First-principles data

Formula, Method, Remark, Reaction enthalpy at 298 K [eV]
MoCl₄ (g) + 2 BH₃ (g) = Mo (s) + 2 BHCl₂ (g) + 2 H₂ (g), CCSD(T) with measured sublimation enthalpies, -, -3.96
reaction 2 WOCl4(g) + 3 HCHO(g) → W(s) + WO2Cl2(g) + 3 CO(g) + 6 HCl(g), ωB97M(2) with measured sublimation enthalpies, the same calculation in ωB97M-V missed its lab check, 1.18